First-principles data

According to PBEsol on r2SCAN geometries, Mo impurity in hexagonal Os (space group P6₃/mmc) (remark: the same calculation in r2SCAN missed its lab check on differences between solutes) has an equilibrium vacancy-mechanism diffusion activation energy Q, measured from its lowest-energy site of 6.73 eV. According to binary-encounter-Bethe (BEB) theory on Hartree-Fock orbitals with an ωB97M-V threshold, gaseous Ge(NH2)3 (name: triamidogermanium) (remark: not checked against measurements) has a total EI cross section (8 eV) of 0.0987 Å², a total EI cross section (10 eV) of 0.393 Å², a total EI cross section (12 eV) of 0.873 Å², a total EI cross section (15 eV) of 2.04 Å², a total EI cross section (20 eV) of 4.26 Å² and a total EI cross section (30 eV) of 7.60 Å². At the transition-state theory on ωB97M-V//r2SCAN+rVV10 level, the reaction O-H* + Mo(PhEt)2 → O-Mo(PhEt)(PhEt·H)* (Mo(PhEt)2 = bis(ethylbenzene)molybdenum) at a full inhibitor layer of bis(dimethylamino)dimethylsilane (bound by SiMe2(NMe2)2 + H* → SiC4H12N* + C2H7N; 2.1 per nm²) on a-SiO₂ with an OH site density of 4.1 sites/nm² (1.45 nm² supercell, gas pressure 10 Pa) (remark: not checked against measurements; one patch of a glass that a learned potential made; the product can fall back, so it assumes a further step that takes 1 s; the slab has a lower form; with estimated vibrations) shows a log10 of the net rate per site in s⁻¹ at 150 °C, ignoring competing reactions of -22.2, a log10 of the net rate per site in s⁻¹ at 250 °C, ignoring competing reactions of -20.7 and a log10 of the net rate per site in s⁻¹ at 350 °C, ignoring competing reactions of -19.9. At the ωB97X-D3(BJ) level, the gas-phase abstraction SnCl4 + CH3 → SnCl3 + CH3Cl shows a length of the first reactant's tin–chlorine bond undergoing reaction of 2.28 Å, a MBO(Sn–Cl) for the reacting bond in the first reactant of 1.04 and a net charge on the Sn atom in reactant 1 by Hirshfeld partitioning of 0.56 e. At the rev-vdW-DF2 level, the reaction CpH* → (Cp)* + H* on Ru/Si-terminated CsCl-type RuSi(110) shows a breaking C-H bond distance at the TS of 1.65 Å, a transition-state imaginary-mode wavenumber with immobile slab atoms, sign dropped of 520 cm^-1, a q_Bader(ads) at the TS of -0.30 e and a ZPE difference between transition state and initial state of -0.18 eV. At the HSE06 (partly with r2SCAN force constants) + T-matrix and Boltzmann transport level, the F interstitial (Fᵢ) in diamond (C) (charge state q = 0, spin S = 1/2) (remark: the same calculation in r2SCAN missed its lab check; leaves out scattering by the defect's spin or reorientation; from a small supercell, whose images affect the defect strongly; rough, as an atom is too loosely held to be harmonic) shows a defect density required to reduce the lattice thermal conductivity by 10% at 300 K of 2.3e+18 cm^-3 and a defect density required to reduce the lattice thermal conductivity by 50% at 300 K of 4.3e+19 cm^-3. According to r2SCAN+rVV10, wurtzite AlN alloyed with Mg and Si at 16.7% and 16.7% of the cation sites, respectively (film orientation (0001), -2% biaxial strain, Al₃₂Mg₈Si₈N₄₈ simulation cell, one quasi-random structure) has a calculated density of 3.322 g/cm³, an effective polar-mode frequency perpendicular to the c-axis of 687 cm^-1 and an effective polar phonon frequency parallel to c of 633 cm^-1. At the ωB97M-V/C-PCM//B3LYP-D4 level, Ge–Si bond cleavage in Ge(SiH₃)(OH)₂-SiH₃ (a cluster model of SiGe) by OH⁻ in aqueous solution (explicit solvation by 3 further H2O, 1 mol dm⁻³ etchant, by an associative mechanism) (remark: this method missed its lab check) shows a Gibbs free energy of the reactant complex relative to the separated reactants at 25 °C of 7.7 kJ/mol, a G_rel of the Ge–O bond-forming, H-transfer transition state TS1 (25 °C, zero at separated reactants) of 28.3 kJ/mol, a Gibbs free energy of the first intermediate (adduct) relative to the separated reactants at 25 °C of 20.5 kJ/mol, a relative free energy of TS2 at 25 °C (Ge-Si cleavage, separated reactants taken as zero) of 55.1 kJ/mol, a ΔG(IM2) relative to isolated reactants (bond cleaved, new group on central atom, T = 25 °C) of 55.7 kJ/mol and a free energy of the H-transfer transition state TS3 relative to the isolated reactants at 25 °C of 67.3 kJ/mol. According to ωB97M-V/C-PCM//B3LYP-D4, the aqueous oxidation of the Si-As bond of SiH2(OH)-AsH2 (a cluster model of arsenic-doped silicon) by H2O2 (+3 explicit H₂O, c(etchant) = 1 mol/L, stepwise oxidation, alternative to the most favorable path found) (remark: this method missed its lab check; probably too high, as this functional overestimates saddles with a long O-O bond) has a maximum Gibbs energy rise from the reactants or any minimum to a later transition state at 25 °C of 123.9 kJ/mol. At the HSE06 on r2SCAN geometries level, an O atom (bonded to 2 In and 2 Ga; to 2 In, 1 Ga and 1 Zn without the defect; 3.94 Å from the defect) at an O vacancy holding one H (charge -1; as H on metal; the missing O was bonded to 1 In, 1 Ga and 1 Zn; nearest metals Zn at 1.6 Å, In at 2.0 Å, Ga at 2.5 Å, Zn at 3.1 Å and Zn at 3.5 Å) in a-InGaZnO₄ obtained at a quenching rate of 270 K ps⁻¹ (remark: such values missed their lab check; a learned potential made the glass; it may ionize in a larger cell; metals trap two of the electrons, and in HSE06 such forms are almost never as stable as charge +1; includes a lasting rearrangement of the glass) shows a ¹⁷O C_Q of 1.39 MHz. According to r2SCAN ΔSCF on r2SCAN+rVV10 geometries, a Cl atom (bonded to Zr, and to Hf of the surface; Cl-Zr 2.66 Å, Cl-surface Hf 2.68 Å) of intact adsorbed ZrCl4 on HfO₂ (amorphous, 6.7 surface OH per nm²) (0.84 nm⁻² coverage) (remark: its lab check passed, but had no case like this; one small patch, and a learned potential made the glass; a bond of the surface opens) has an EB(Cl 2p3/2) (adsorbate-free surface E_vac = 0, calibrated to one experimental line) of 203.01 eV. At the rev-vdW-DF2 level, CHCHCHCHCHC adsorbed on the Co(0001) surface shows a total net Bader charge summed over the adsorbate atoms of -1.09 e, a ΔΦ (after minus before adsorption) at one adsorbate per 0.85 nm² of -0.88 eV and a highest-frequency harmonic mode of the adsorbate of 3024 cm^-1.